First-principles data

Compound  Symmetry  Case  experimental value  Theory  Remark  Result
emplectite (CuBiS2)  -  +1.2% biaxial strain parallel to (001)  unstrained CuBiS2 (Pnma): band gap = 1.65 eV  RPBE  -  theoretical bandgap 0.49 eV
CoNi2Sn6  Immm  -  -  LDA  doubtful: it includes the strain energy of another functional's geometry  formation energy per atom -0.22 eV/atom
TiGeSi2O8  Immm  -2% biaxial strain in the (100) plane  -  GGA-PBEsol  -  theoretical bandgap 1.58 eV
Ag2Ta2P3Cl3  Amm2  -  -  MACE-MPA-0 (machine-learned potential)  without LO-TO splitting  top zone-centre optical mode 344 cm⁻¹
ordered Sn0.5Ge0.25Si0.25O2  Cmm2  +3% biaxial strain parallel to (010)  -  rigid-ion Morse (force field)  -  energy relative to the unstrained structure 29.55 meV per atom; average in-plane stress (σxx + σyy)/2 (tensile > 0) 14.35 GPa
TaNb3N4  P-6m2  +1.5% biaxial strain in the (10-10) plane, other dimensions held  -  GGA-PBEsol  -  electronic density of states near the Fermi level (within about 0.2 eV) 0.199 states/eV per atom; energy relative to the unstrained structure 11.54 meV per atom; average in-plane stress (σxx + σyy)/2 (tensile > 0) 11.63 GPa
ordered In0.25Ga0.75Te  P3m1  -  -  PET-MAD-S 1.6+D3(BJ) (machine-learned potential)  -  C44 9.32 GPa; VRH Poisson's ratio 0.243
NaCu2  Fd-3m  -  -  GGA-PBEsol  -  electronic density of states near the Fermi level (within about 0.2 eV) 0.276 states/eV per atom; isotropic shear modulus μ (Hill approximation) 37.30 GPa; modulus of elasticity (Hill average) 94.92 GPa; C11 112.9 GPa; C12 47.87 GPa; C44 40.88 GPa
MoReS4  Pmma  -1.5% uniaxial strain along [010]  -  PBE+D3(BJ)  -  largest S–ligand distance in the first coordination shell 2.445 Å; strain averaged over the two transverse directions 0.390 %
ilmenite-type MgGeO3  R-3  -  bulk modulus = 195 GPa (ilmenite, diamond-anvil powder XRD)  LDA  -  compression modulus 184 GPa
GaAlAsSb  P3m1  -  -  GGA-PBEsol  -  hole conductivity effective mass (directional harmonic mean) 0.120 mₑ; isotropic shear modulus μ (Hill approximation) 34.11 GPa; modulus of elasticity (Hill average) 86.19 GPa; C11 112.2 GPa; C12 40.87 GPa; C13 28.26 GPa
ordered ZrNiGe1.5Si0.5  Pm  applied [100]–[010] shear of +5.4%  -  MACE-MPA-0 (machine-learned potential)  -  energy relative to the unstrained structure 6.145 meV per atom; shearing stress 2.281 GPa
PbGe3SeSTe2  Pm  -  -  PET-OMat-S (machine-learned potential)  -  compression modulus 31 GPa
NbWS4  P-6m2  +1% biaxial strain parallel to (0001)  -  GFN1-xTB (tight binding)  -  electronic density of states near the Fermi level (within about 0.2 eV) 0.762 states/eV per atom; energy relative to the unstrained structure 2.146 meV per atom; average in-plane stress (σxx + σyy)/2 (tensile > 0) 1.822 GPa
Sb2Te3  -  atomically thin sheet  -  HSE  -  conduction band minimum below the vacuum level 4.15 eV
MnFeNi2  Imm2  -1% biaxial strain in the (100) plane  -  PET-OMat-S (machine-learned potential)  -  mean atomic volume 10.9 Å^3/atom